## Li (110)/Hf-ended HfB2 (0001)
r2SCAN+rVV10 results
interfacial cleavage energy: 2.18 J/m²
effective work of adhesion min(W_sep, 2γ_metal): 1.10 J/m²
wetting angle: 0 degrees
separation between the metal and substrate slabs: 2.61 angstrom